compound, space group, system, theory, remark, substitution energy [eV]
InAlTe3, R3m, "Ga substituting for Al, 1 in 7", r2SCAN+rVV10, -, -0.01
CdZnO2, #3, "gallium atom occupying a cadmium lattice site (site 2 of 2), sublattice concentration 1/6", WC, doubtful: it includes the strain energy of another functional's geometry, -1.58
beta-YDS, #12, "rhenium atom occupying a silicon lattice site, sublattice concentration 1/6", r2SCAN, -, 7.37
Sr3Zn3Ga, #2, "copper atom occupying a zinc lattice site (next to 2 Zn), sublattice concentration 1/12", HSE06, doubtful: it includes the strain energy of another functional's geometry, 0.26
MgGeAs2, I-42d, "Mo substituting for Mg, 1 in 8", PBEsol, -, 2.80
2H-barium nickel trioxide, #194, "rhenium atom occupying a nickel lattice site, sublattice concentration 1/6", HSE06, doubtful: it includes the strain energy of another functional's geometry, -2.95
Ti2AlN MAX phase, -, "cobalt atom occupying a titanium lattice site, sublattice concentration 1/16", HSE06, -, 2.28
wurtzstannite copper zinc tin sulfide, -, "silver atom occupying a zinc lattice site, sublattice concentration 1/4", PBEsol, -, 1.43
Mg2YPd5, #139, "zinc atom occupying a magnesium lattice site, sublattice concentration 1/8", SevenNet-0 (machine-learned potential), -, 0.31
YAu2Si2, I4/mmm, "Al substituting for Si, 1 in 10", LDA, doubtful: it includes the strain energy of another functional's geometry, -0.21
Nb2AlSb3, #115, "bismuth atom occupying an antimony lattice site (8-fold site), sublattice concentration 1/24", SG4, -, 1.12
Cu2HgSnSSe3, #8, "arsenic atom occupying a selenium lattice site (site 1 of 2), sublattice concentration 1/12", PBEsol, -, 0.78
YAuO2, #194, "aluminum atom occupying an yttrium lattice site, sublattice concentration 1/8", PBEsol, -, 2.63
TaSi2 (tantalum disilicide), #151, "antimony atom occupying a tantalum lattice site, sublattice concentration 1/9", r2SCAN, -, 6.05
WSi4C5, #156, "boron atom occupying a silicon lattice site (site 2 of 4), sublattice concentration 1/16", PBEsol, -, 1.82
ScZnGaO4, #74, "magnesium atom occupying a gallium lattice site, sublattice concentration 1/4", HSE06, doubtful: it includes the strain energy of another functional's geometry, 1.35
SrCuGa2Al, #119, "germanium atom occupying a gallium lattice site, sublattice concentration 1/10", PET-MAD-S 1.6 (machine-learned potential), -, -0.19
TaTe4 (tantalum tetratelluride), #66, "cobalt atom occupying a tantalum lattice site, sublattice concentration 1/8", LDA, doubtful: it includes the strain energy of another functional's geometry, 2.13
NbIr, #123, "antimony atom occupying an iridium lattice site, sublattice concentration 1/16", r2SCAN+SOC, doubtful: it includes the strain energy of another functional's geometry, 0.65
Ba3SrNb2O9, P-3m1, "Lu substituting for Ba (12-fold site), 1 in 9", r2SCAN+D3(BJ)-ATM, doubtful: the cell's symmetry or starting geometry may have kept it from a lower structure, 1.76
Y8Ge5Te, I-4, "Ni substituting for Ge (site 1 of 2), 1 in 10", r2SCAN+rVV10, -, 1.95
Ba2Ir2SnSi, #99, "antimony atom occupying a tin lattice site, sublattice concentration 1/4", r2SCAN, doubtful: it includes the strain energy of another functional's geometry, -0.75
ScSe2, -, "yttrium atom occupying a scandium lattice site in a sheet, sublattice concentration 1/12", SevenNet-l3i5 (machine-learned potential), -, -0.34
AcScO3, #74, "zirconium atom occupying an actinium lattice site, sublattice concentration 1/8", HSE06, doubtful: it includes the strain energy of another functional's geometry, 3.19